DFT results

Calculations on Ag2Li (001) (P2/m) (6.7 Å thick film) with PBE (remark: doubtful) yield a density of states N(E) averaged over approximately E_F ± 0.2 eV of 0.330 states/eV per atom.
Calculations on a nanosheet of α-AgF2 (layer count 2) with PBE+D3 yield a density of states N(E) averaged over approximately E_F ± 0.2 eV of 0.553 states/eV per atom.
With PBE, we obtain for Ni3Pd2 (001) (Immm) (13.5 Å thick film) a density of states N(E) averaged over approximately E_F ± 0.2 eV of 1.734 states/eV per atom, a spin polarization near the Fermi level of -79.68 % and a highest spin moment of any atom of 0.848 μ_B.
With PBE, we obtain for CuAgTi2 (P4mm) a density of states N(E) averaged over approximately E_F ± 0.2 eV of 0.580 states/eV per atom and a ⟨v_F⟩ of 3.845 10⁵ m/s.
With PBEsol, we obtain for ordered W0.5Mo0.5 (001) (Imma) (13.3 Å thick film) a density of states N(E) averaged over approximately E_F ± 0.2 eV of 0.675 states/eV per atom.
Calculations on Fe2Ni (I4/mmm) with PBEsol yield a density of states N(E) averaged over approximately E_F ± 0.2 eV of 0.787 states/eV per atom, a ⟨v_F⟩ of 3.611 10⁵ m/s and a highest spin moment of any atom of 2.408 μ_B.
Calculations on Cu2Co (0001) (P-3m1) (19.0 Å thick film) with WC yield a density of states N(E) averaged over approximately E_F ± 0.2 eV of 0.862 states/eV per atom, a spin polarization near the Fermi level of -59.01 % and a highest spin moment of any atom of 1.627 μ_B.
With LDA, we obtain for a nanosheet of Ta2PdS3Se3 (Cm) (thickness 1 layer) a density of states N(E) averaged over approximately E_F ± 0.2 eV of 0.153 states/eV per atom.
Calculations on the (001) surface of CoNiSi2 (P21) (17.9 Å film) with optB86b-vdW yield a density of states N(E) averaged over approximately E_F ± 0.2 eV of 0.480 states/eV per atom.
Calculations on the (111) surface of Ag3Pt (Pm-3m) (4.6 Å film) with PBE (remark: doubtful) yield a density of states N(E) averaged over approximately E_F ± 0.2 eV of 0.428 states/eV per atom.
With r2SCAN, we obtain for AlB2P2As (P3m1) a density of states N(E) averaged over approximately E_F ± 0.2 eV of 0.203 states/eV per atom.
Calculations on ordered Ta0.5Nb0.5As0.5P0.5 (Imm2) with PBEsol yield a density of states N(E) averaged over approximately E_F ± 0.2 eV of 0.173 states/eV per atom.
Calculations on AgAu5 (100) (C2/m) (14.3 Å thick film) with PBE yield a density of states N(E) averaged over approximately E_F ± 0.2 eV of 0.292 states/eV per atom.
With PBE, we obtain for hexagonal close-packed Pt (11-20) (6.9 Å thick film) a density of states N(E) averaged over approximately E_F ± 0.2 eV of 1.728 states/eV per atom.
Calculations on a slab model of the (111) surface of FeNi3 (~8 Å thick, outermost Ni replaced by Pt) with r2SCAN yield a density of states N(E) averaged over approximately E_F ± 0.2 eV of 0.547 states/eV per atom and a highest spin moment of any atom of 3.201 μ_B.
With r2SCAN+rVV10, we obtain for Cu5Ni (C2/m) a density of states N(E) averaged over approximately E_F ± 0.2 eV of 0.398 states/eV per atom.